According to golden rule on k·p from HSE with spin-orbit coupling, exact exchange interpolated by composition, Ga3InSb4 under −1.2% strain has a radiative coefficient B of 0.962 10⁻¹⁰ cm³/s. At the r²SCAN level, Be3HCO3(OH) (Pm) shows a volume of 7.7 Å³ per atom. At the r²SCAN+rVV10 level, SrZrN2(10-14) (R-3m) shows a surface energy of 0.98 J/m². According to HSE06+D3, TlAlSe2 (C2/m) has an energy of formation of -0.81 eV per atom. At the r²SCAN level, ThSn(PO4)2 (P2_1) (spin polarisation off) shows an energy of formation of -2.74 eV per atom. At the r²SCAN level, Nd4PO4I (Cmcm) shows a density of 6.12 g/cm³ and an energy above competing phases of 94 meV/atom. According to our DFT code (r²SCAN), BAs, doped with 10^19.34 cm⁻³ Be, grown at 875 °C with anion share 0 (remark: an upper limit) has a log10 of the compensating charge per cm³ of 12. According to GGA-PBE, a Σ5(310) boundary in silver decorated with copper and yttrium has a work of separation of 1.81 J/m², a segregation energy of -0.719 eV per solute, a segregation energy of the least bound solute of -0.244 eV and a boundary expansion of 1.66 Å. At the r²SCAN+rVV10 level, CaZn2As2 (P-3m1) shows a density of 5.19 g/cm³, an energy above competing phases of -96 meV/atom and a cohesive energy of 3.14 eV/atom. Experimentally, CaZn2As2 (P-3m1) has a density of 5.06 g/cm³ (CaAl2Si2 type, X-ray density, X-ray diffraction). At the r²SCAN level, ThCoGe2Si (I4mm) shows an energy of formation of -0.53 eV per atom. At the band alignment in G0W0 (on r²SCAN's bands) level, Mo2O5Cl2(001) (P-1) shows an ionisation energy by G0W0 of 9.38 eV and an electron affinity by G0W0 of 6.19 eV. At the r²SCAN level, ZrCo2SiC (Cmcm) shows a density of 6.88 g/cm³, a cohesive energy of 6.03 eV/atom and a states at Fermi level of 0.287 per eV per atom. At the r²SCAN+rVV10 level, YbPt2Pb (Pmma) (remark: the magnetic order is undecided) shows a largest atomic moment of 0.34 μB, a magnetisation of 0.00 T, a size of the spin polarisation at Fermi level of 0.0 % and a lead of parallel spins over the best other order of -1 meV per magnetic atom. According to GGA-PBE, ThNi(101) (Pnma) (spin polarisation off) has a work function of 2.66 eV. At the r²SCAN level, Pa2NiIn4Te2 (I4/mmm) shows a volume of 25.3 Å³ per atom. At the r²SCAN level, interstitial H in RaPd3 (R-3m) shows a binding energy of one added H atom of 0.60 eV, a volume that one added H atom takes up of 5.2 Å³ and a change of the cell's net moment with one H atom added of -0.69 μB. According to our DFT code (PBE), the MgZn3Se2Te2/Ga2In2PAs3 heterostructure with a cation-first interface and +0% strain in Ga2In2PAs3 (remark: positive if it keeps its carrier in the second material) has a valence band offset of 0.737 eV and a conduction band offset of 0.202 eV. According to r²SCAN, CdZrF6 (R-3) has a hole self-trapping energy of 1.83 eV and a depth of the self-trapped hole's level of 4.56 eV. At the r²SCAN level, PtZn(210) (Pm-3m) shows a surface energy of 1.53 J/m². According to VASP (PBE), 1.1 µm of Al3InP4, doped to 1e15 cm⁻³ (remark: an upper limit) has a log10 of the tunnelling current at breakdown of -20 A/cm². According to our DFT code (PBEsol), SiO2: α-quartz with 1 O and 3 H added, and 1 Si removed, structure aca30b has an energy from the start of -11.58 eV. According to r²SCAN+rVV10, RaWOS3 (P1) has an energy of formation of -1.59 eV per atom. According to r²SCAN, Zn(BF4)F (C2/c) has a density of 3.25 g/cm³, an energy above competing phases of -29 meV/atom and a cohesive energy of 4.57 eV/atom. According to r²SCAN, ScNbO4 (I-4) (remark: without LO-TO splitting) has a top optical phonon of 842 cm⁻¹.